Computed values

crystal; system; functional; remark; amount fraction at the temperature at which the equilibrium vapour pressure is 1 Torr
gaseous Cu4(C3F5O2)4 in the saturated vapor over solid Cu4(C3F5O2)4 (C3F5O2 has SMILES O=C([O-])C(F)(F)C(F)(F)F); type: molecular crystal, space group: P-1, Z (primitive): 2, model: ordered (actual crystal disordered); PBE0-D4//rev-vdW-DF2; "the same calculation in rev-vdW-DF2 missed its lab check on differences between like compounds; melting and decomposition are ignored; this method overstates metal-organics' vapor pressures, on average over tenfold; the crystal's bond lengths may be wrong, to judge by measurements; a very soft mode may overstate the entropy and pressure"; 1
gaseous NbCl4F in the saturated vapor over solid Nb4Cl16F4; molecular crystal, space group P-1, 1 formula unit per primitive cell; r²SCAN-D4//rev-vdW-DF2; "the same calculation in rev-vdW-DF2 missed its lab check on differences between like compounds; melting and decomposition are ignored"; 1